Calculated properties

Within r2SCAN+rVV10, a slab model of the tetragonal HfO2 (110) surface (P42/nmc, free-standing, 6 cation layers) (indexed on a 3.6 × 3.6 × 5.2 Å cell, with 1 H2O taken up on each face per 26 Å² cell) (remark: not checked against measurements; it may have no barrier to the lower form; sensitive to the arrangement of H; only metastable) is found to have a mean cation Bader charge in cation layer 1 (counted from the face with the higher vacuum level) of 2.64 e, a mean cation Bader charge in cation layer 2 (counted from the face with the higher vacuum level) of 2.67 e, a mean cation Bader charge in cation layer 3 (counted from the face with the higher vacuum level) of 2.66 e, a mean cation Bader charge in cation layer 4 (counted from the face with the higher vacuum level) of 2.66 e, a mean cation Bader charge in cation layer 5 (counted from the face with the higher vacuum level) of 2.67 e and a mean cation Bader charge in cation layer 6 (counted from the face with the higher vacuum level) of 2.64 e.
Within r2SCAN+rVV10, a slab model of the tetragonal Hf0.5Zr0.5O2 (112) surface (P42/nmc, free-standing, 8 cation layers) (indexed on a 3.6 × 3.6 × 5.2 Å cell, Hf and Zr in alternate planes, with 4 H2O taken up on each face per 37 Å² cell) (remark: not checked against measurements; it may have no barrier to the lower form; only metastable) is found to have a mean cation Bader charge in cation layer 1 (counted from the surface, mean of both faces) of 2.71 e, a mean cation Bader charge in cation layer 2 (counted from the surface, mean of both faces) of 2.66 e, a mean cation Bader charge in cation layer 3 (counted from the surface, mean of both faces) of 2.68 e and a mean cation Bader charge in cation layer 4 (counted from the surface, mean of both faces) of 2.68 e.
Within r2SCAN+rVV10, a free-standing (011) film of 4 cation layers cut from polar orthorhombic (Pca21) ZrO2 (polar axis c, bare, faces named by its polarization as cut) (remark: not checked against measurements; the film left that phase as it relaxed, and what it became depends on the search) is found to have a mean cation Bader charge in cation layer 1 (counted from the polarization's positive face) of 2.61 e, a mean cation Bader charge in cation layer 2 (counted from the polarization's positive face) of 2.63 e, a mean cation Bader charge in cation layer 3 (counted from the polarization's positive face) of 2.63 e and a mean cation Bader charge in cation layer 4 (counted from the polarization's positive face) of 2.61 e.